beta-Si3N4 (P63/m), C on N's site next to a vacancy of N, charge -1, spin 1/2, on the N site with 3 Si at a mean 1.73 Å and the N site with 3 Si at a mean 1.74 Å, about Cs symmetry, nucleus: N with 3 Si at 1.72 to 1.75 Å, 1.75 Å from the atom with the most spin, mean of 2 alike; r2SCAN on HSE06 geometries; quadrupole coupling eQVzz/h of ¹⁴N -2.37 MHz; net spin on the atom (in its Voronoi cell) 0.036 electrons
wurtzite aluminum nitride, Nᵢ, charge +1, spin 1, about Cs symmetry, nucleus: N with 4 Al at 1.84 to 1.91 Å, 2.78 Å from the atom with the most spin, mean of 6 alike; r2SCAN on HSE06 geometries; quadrupole coupling eQVzz/h of ¹⁴N -0.39 MHz; net spin on the atom (in its Voronoi cell) 0.032 electrons
sinoite (disilicon dinitride oxide), N_O–Hᵢ complex, charge -1, spin 1/2, about Cs symmetry, nucleus: N with 1 H at 1.03 Å and 2 Si at 1.70 Å, part of the defect, 1.7 Å from the atom with the most spin; r2SCAN on HSE06 geometries (remark: this charge is never the stable one); quadrupole coupling eQVzz/h of ¹⁴N 2.81 MHz; net spin on the atom (in its Voronoi cell) 0.072 electrons
alpha-gallium(III) nitride, B_Ga–Nᵢ complex, charge +2, spin 1/2, about Cs symmetry, nucleus: N with 1 B at 1.46 Å and 3 Ga at 1.94 to 2.07 Å, 2.41 Å from the atom with the most spin; r2SCAN on HSE06 geometries; quadrupole coupling eQVzz/h of ¹⁴N -1.19 MHz; net spin on the atom (in its Voronoi cell) 0.024 electrons
boron nitride (F4̄3m), V_B, charge 0, spin 3/2, about Td symmetry, nucleus: N with 4 B at 1.56 to 1.58 Å, 2.45 Å from the atom with the most spin, mean of 12 alike; r2SCAN on HSE06 geometries; quadrupole coupling eQVzz/h of ¹⁴N 0.21 MHz; net spin on the atom (in its Voronoi cell) 0.041 electrons